Crystal & Space group & Case & Functional & Remark & Result \\
\hline
gas-phase reaction BCl3(NHMe2) → BCl3 + HNMe2 & - & - & a collision-limit estimate on ωB97M(2)//PBE0-D3(BJ) & not checked against measurements & upper limit of log10 k∞ (k∞ in s⁻¹) at 200 °C 3.7; upper limit of log10 k∞ (k∞ in s⁻¹) at 300 °C 6.3; upper limit of log10 k∞ (k∞ in s⁻¹) at 400 °C 8.2 \\
gaseous RhCl2(NH2)⁻ & - & anion of: amidodichlororhodium & ωB97M-V//ωB97X-D3(BJ) & - & spin multiplicity of the ground state 2 \\
gas-phase reaction Mo(cyclo[CH2CHCHCHCHCHCH])(CO)2 + SiF(OH)(OSiH3)2 → MoH(cyclo[CH2CHCHCHCHCHCH])(OSiF(OSiH3)2)(CO)2 & - & second reactant: a molecular model of a silanol beside a fluoride; surface modeled: silica & ωB97X-D3(BJ) & - & entropy change from separated reactants to the transition state on the singlet potential energy surface at 298 K and 1 bar -224.3 J/(mol K); ZPE contribution to ΔH‡ relative to the separated reactants on the singlet surface -5.5 kJ mol⁻¹ \\
InSb & F-43m, #216 & glide on (111) with slip vector 1/6[11-2], glide set, biaxially stretched by 2% parallel to the slip plane & PBEsol on r²SCAN geometries & not checked against measurements & γ_usf with in-plane atomic positions held fixed and relaxation along the plane normal 822 mJ/m²; generalized stacking fault energy (GSFE) at the end of the slip path, relaxed only normal to the fault plane 39.5 mJ/m² \\
2H-MoSe2 & P63/mmc & Sn on Se's site & r²SCAN+rVV10 & - & net atomic charge of Sn from Bader analysis, defect charge state 0 0.42 e; net atomic charge of Sn from Bader analysis, defect charge state -1 0.30 e; net atomic charge of Sn from Bader analysis, defect charge state -2 0.19 e \\
amorphous InGaZnO4 with 6.9×10¹⁴ OH/cm² & - & reaction O-H* + HfCl4 → O-HfCl3* + HCl at a full inhibitor layer of butanethiol (bound by BuSH + OH* → C4H9S* + H2O; 5.2 per nm²), less one molecule per cell,, surface cell area 1.16 nm² & r²SCAN+rVV10 & not checked against measurements; from a constrained structure, not a true saddle; one patch of a glass that a learned potential made; the slab has a lower form; the true top may be higher & transition-state energy relative to the separated reactants -0.37 eV; reaction barrier from the adsorbed state 0.61 eV; change in transition-state energy due to the inhibitor (inhibited − uninhibited, most favorable site on each) 1.46 eV \\
gas-phase reaction CH3N(CH3)CHCHN(CH3)CH3 → 2 CH3N(CH)CH3 & - & - & a collision-limit estimate on ωB97M(2)//PBE0-D3(BJ) with Lindemann falloff & not checked against measurements & log10 of the upper limit to the rate constant in s⁻¹ at 300 °C in 100 Pa of N2 -13.0 \\
the gas-phase reaction SiCl(CH3)3 + SiH3OH → Si(CH3)3(OSiH3) + HCl & - & second reactant: a molecular model of a lone silanol, in its smallest model; surface modeled: silica & r²SCAN-D4//ωB97X-D3(BJ) & not checked against measurements & enthalpy barrier at 298 K with respect to the free reactants on the singlet potential energy surface 101.1 kJ mol⁻¹ \\
an adlayer of acac on Ni/Si-terminated NiSi(111) & - & 1.16 nm² cell, acac: acetylacetonate & rev-vdW-DF2 & - & work function of the adsorbate-covered surface at 1.7 per nm² 4.31 eV; mean Bader charge per adsorbate at 1.7 per nm² -2.08 e; work function of the adsorbate-covered surface at 2.6 per nm² 3.79 eV; mean Bader charge per adsorbate at 2.6 per nm² -2.06 e; work function of the adsorbate-covered surface at 4.3 per nm² 3.32 eV; mean Bader charge per adsorbate at 4.3 per nm² -1.32 e \\
β-Si3N4(0001) with 6.0 OH and 6.0 NH per nm² & - & recoil ejection of OH from the surface, kick along the outward normal to the group OH as a whole, which has 1 O-Si bond to the surface and whose O is outermost, 1.50 nm² cell at 0 K & r²SCAN & - & O–Si bond length to the surface before the recoil 1.63 Å; O-H bond length within the group (before the kick) 0.97 Å; initial net Bader charge of the group -0.82 e; pre-recoil Bader charge QB of the O that receives the kick -1.50 e; average net atomic charge (Bader) per Si atom bonded to it before the recoil is applied 3.11 e \\
rock salt GaN with Er on 4.17% of the cation sites & - & stress-free, one quasi-random Ga46Er2N48 cell & r²SCAN+rVV10 & - & ECN(Ga) 5.9; mean bond length around Ga 2.112 Å; ECN(Er) 6.0; mean bond length around Er 2.266 Å; ECN(N) 5.9; mean bond length around N 2.116 Å \\
an isolated pair of neutral Li and Co atoms & - & lowest electronic state found, relative to the separate atoms & scalar-relativistic ωB97M-V & not checked against measurements & interaction energy at a separation of 0.3 Å 707.0 eV; interaction energy at a separation of 0.35 Å 476.3 eV; interaction energy at a separation of 0.4 Å 333.5 eV; interaction energy at a separation of 0.45 Å 241.4 eV; interaction energy at a separation of 0.5 Å 179.4 eV; interaction energy at a separation of 0.6 Å 103.2 eV \\
gas-phase S⁺ formation via e⁻ + AsS → As + S⁺ + 2e⁻ & - & - & r²SCAN-D4//ωB97X-D3(BJ) & not checked against measurements & thermodynamic threshold energy at 0 K 14.48 eV \\
amorphous 1:1:4 indium-gallium-zinc oxide & - & Zn atom (neighbours O at 1.91, 1.99 and 2.06 Å; H at 1.69 Å; nearest metal Zn at 2.89 Å; 1.69 Å from the defect) at an O vacancy holding one H (charge +1; as H on metal; the missing O was bonded to 1 In and 3 Zn; nearest metals Zn at 1.7 Å, Zn at 1.9 Å, In at 2.2 Å, Zn at 2.5 Å and Ga at 3.6 Å) & HSE06 ΔSCF on r²SCAN geometries & not checked against measurements; a learned potential made the glass; without the cell's charged background, about 0.2 eV higher per unit of positive charge & Zn 2p core-level shift (CLS) from the mean Zn binding energy in the pristine film 0.63 eV \\
alpha-quartz SiO2 & - & F(O)–Vac(Si) pair, ground-state configuration in each charge state & DD-r²SCAN & depends on the cell's size; not checked against measurements & charge-state -1 relaxation volume, Fermi level pinned to the valence band edge -2.5 Å^3; V_rel (q = -1, EF = CBM) -23.1 Å^3; sensitivity of the defect formation energy to biaxial tensile strain in the (001) plane, charge state -1, electron chemical potential at the VBM -76 meV/%; rate of change of the formation energy with uniaxial-stress tensile strain along [100], q = -1, Fermi energy at the valence band edge, lowest value over orientations -56 meV/%; strain coefficient of the formation energy (tension positive) for uniaxial loading along [100] with free lateral relaxation, most positive over orientations, charge -1, Fermi level at EV -7 meV/% \\
wurtzite GaN doped with 33.3% Sc on the cation sites & - & film orientation (0001), 0% biaxial strain, single quasi-random Ga32Sc16N48 supercell, lowest unconstrained path located for switching 48 formula units & GGA-PBEsol & not checked against measurements & energy barrier to polarisation reversal, ΔEb 81.8 meV per formula unit \\
one Sb atom on free-standing monolayer 1T-HfS2 with two S vacancies, one in each face and as close as they can be & - & at the transition state for passing through & r²SCAN+rVV10 & - & out-of-plane distance from the centre plane of the sheet 0.00 Å; net Bader charge of Sb -0.49 e; shortest Sb–Hf distance d_min 2.63 Å; E_def of the sheet 1.68 eV \\
Co-for-Si substitution at the (011) twin interface in TiSi2 with the C54 structure & - & Γ = 1/1.13 atoms/nm², orthorhombic axes labelled so that a < b < c & r²SCAN & not checked against measurements & Rice-Wang ΔW_sep per solute, most favorable free-surface site on either side of the fracture (< 0 embrittling) -1.11 eV; solute-induced change in work of separation, with the solute at its most stable site on either fracture surface -0.16 J/m^2; solute segregation energy to the free surface of TiSi2, substitutional bulk reference, most favourable site on either fracture surface (negative favours segregation) -1.65 eV \\
c-BAs & - & Fe(B) center, [defect] = 1×10²⁰ cm⁻³, q = +1, ignoring scattering from mobile carriers & PBEsol (partly with r²SCAN force constants) + T-matrix and Boltzmann transport & the same calculation in r2SCAN missed its lab check on dopants that give free carriers; from a small supercell, whose images affect the defect strongly & phonon thermal conductivity kph at 300 K for a Casimir length of 20 nm 18.3 W/(m·K); phonon thermal conductivity kph at 300 K for a Casimir length of 100 nm 48.6 W/(m·K); phonon thermal conductivity kph at 300 K for a Casimir length of 1000 nm 96.3 W/(m·K) \\
Si(100)-(2×1) surface bearing one OH and one H per Si–Si dimer (all OH on the same side of the row) plus adsorbed atomic nitrogen & - & adsorbate loading of 0.85 per nm² & RPBE-D3//r²SCAN+rVV10 & not checked against measurements; the gap nearly closes, so it's sensitive to the cell and method; a bond of the surface opens & binding energy to the surface (negative if bound) -4.92 eV; Ead referenced to 0.5 N2 0.13 eV \\
Ta at the Σ13 (510)[001] symmetric tilt grain boundary in bcc Mo & - & one solute atom per 0.76 nm² & r²SCAN & only its sign was checked against measurements & Rice-Wang ΔW_sep per solute, most favorable free-surface site on either side of the fracture (< 0 embrittling) 0.40 eV; solute-induced change in work of separation, with the solute at its most stable site on either fracture surface 0.08 J/m^2 \\
bare W(110) vs. amorphous Si3N4 (4.3 nm⁻² NH2, 4.3 nm⁻² NH) & - & initial uptake of MoCl5 after the inhibitor benzenethiol (100 Pa; a full layer wherever it stays), partial pressure of the precursor: 10 Pa & transition-state theory on optB88-vdW//r²SCAN+rVV10 (no better than guessing on published processes) & r2SCAN+rVV10 missed its lab check on sticking probabilities; first steps on ideal surfaces, not a film's selectivity; one patch of a glass that a learned potential made; the slab has a lower form; this approach missed its lab check on selectivity; uptake on Si3N4 may be too high; uptake on W(110) is rough & log10 of the W(110)/Si3N4 uptake rate ratio at 250 °C -0.2 \\
bulk solid phase of SnF4 & I4/mmm & etch reaction SnF4(s) + pyridine(g) → SnF4(py)(g) (py = pyridine) & rev-vdW-DF2//r²SCAN+rVV10 & only r2SCAN+rVV10 has a lab check's verdict & overall reaction energy per removed atom 0.18 eV \\
substrate-free cubic CeO2 film (Fm-3m fluorite phase, (110) orientation, 8 cation layers) & - & 6 H2O adsorbed on each surface per 42 Å² cell & one-shot HSE06 on r²SCAN+rVV10 orbitals and geometries & not checked against measurements & energy relative to the bulk cubic (fluorite, Fm-3m) phase and free H2O at 0 K -173.2 meV per cation \\